Computed values

At the GGA-PBEsol level, Co replacing Ni (Co_Ni) in NiP2 (space group Pnnm, No. 58) (1/8 substitution) shows an energy of substitution of -0.54 eV.
At the HSE level, Zn replacing Pt (Zn_Pt) (site 3 of 4) in AuPd2Pt9 (space group P4/mmm, No. 123) (1/36 substitution) shows an energy of substitution of -1.67 eV.
According to r²SCAN, ordered Cs0.25Rb0.75Au(11-20) surface (space group R-3m, No. 166) (thickness t = 11.5 Å) has a theoretical minimum direct energy gap of 1.241 eV.
At the GGA-PBEsol level, W substituting for Bi in Mg2YBiO6 (space group R3) (1 in 4) shows an energy of substitution of -4.68 eV.
At the HSE level, the (100) surface of CaRuCoAs2 (space group I-4m2) (5.9 Å film) shows an average DOS within approximately ±0.2 eV of the Fermi level of 0.408 states/eV per atom.
At the GGA-PBEsol level, GaAuMg2Se4 (space group I-42m, No. 121) shows a C13 of 48.63 GPa, a C33 of 67.43 GPa, a C44 of 19.69 GPa, a ν_H of 0.372, a polycrystalline longitudinal sound velocity of 3.866 km/s and a polycrystalline shear wave velocity of 1.746 km/s.
At the r2SCAN+SOC level, the (311) surface of Pd3In (space group Pm-3m) (4.8 Å film) shows an average DOS within approximately ±0.2 eV of the Fermi level of 0.570 states/eV per atom.
At the WC level, InZr4C2S(11-20) surface (space group P-6m2, No. 187) (thickness t = 5.0 Å) shows an average DOS within approximately ±0.2 eV of the Fermi level of 0.681 states/eV per atom.